Computed values

ordered K₁.₅Rb₀.₅LiBi (Pm, No. 6) by HISS => bulk modulus K 14 GPa
BaPtTlSn2 (Imm2) by PBEsol => bulk modulus K 63 GPa